Computed values

DD-RSH-CAM run on Si2CN4 in Aea2, Co on Si's site (remark: this charge state isn't settled) finished: nearest-neighbour Co–N distance, charge state +2 = 1.90 Å, Co off-site displacement, q = +2 = 0.16 Å, nearest-neighbour Co–N distance, charge state +1 = 1.81 Å, Co off-site displacement, q = +1 = 0.18 Å, nearest-neighbour Co–N distance, charge state 0 = 1.82 Å, Co off-site displacement, q = 0 = 0.23 Å